First-principles data

[r2SCAN shifted to the HSE06 gap] Gd2Te4O11 (space group C2/c): refractive index in the long-wavelength limit = 2.09, electronic contribution to the dielectric constant = 4.36, index of refraction at 589 nm = 2.14, long-wavelength birefringence = 0.226, birefringence at 589 nm = 0.252, Abbe no. = 27
[HSE06] CH3EuO7S (space group P41): calculated Eg^dir = 2.83 eV